WC run on ZrCu2As2 [P-3m1] finished: density of states within about 0.2 eV of the Fermi energy = 0.172 states/eV per atom